Computed values

Formula  Theory  Remark  E_ads (vs. isolated atom, negative = bound) [eV]
single Sb atom adsorbed on Si(111) with a monolayer of F (one atop each top-layer Si atom)  DFT (PBEsol)  not checked against measurements; the adatom is metastable, as it's lower once it enters or rearranges the surface; an idealized termination  -0.038